Computed values

When IrCl(CO)3 adsorbed on Ir(111) precovered with 5.8 NH per nm² (1.03 nm² cell) is calculated with r2SCAN+rVV10//rev-vdW-DF2 (remark: the same calculation in rev-vdW-DF2 missed its lab check on clean surfaces; a bond is so stretched that an adsorbate may be little more than its pieces; the layer rearranges into a higher form than its reference, and a lower one may exist; it may split as it lands), the ΔE_ads relative to the clean surface (positive = weaker adsorption) is 0.57 eV.
When a C atom (bonded to O and Co, and to N of the surface; one of 2 alike) of intact adsorbed CoCp(CO)2 on bare (0001) β-Si3N4 (adsorbate coverage of 0.67 per nm²) is calculated with HSE06 ΔSCF on r2SCAN+rVV10 geometries (remark: not checked against measurements; the surface is metastable, as it has a lower form; less sure, as electrons probably drifted into a level that the hole pulls down), the core-level C 1s binding-energy shift (relative to C bonded to O and Co in gaseous CoCp(CO)2) is -0.11 eV.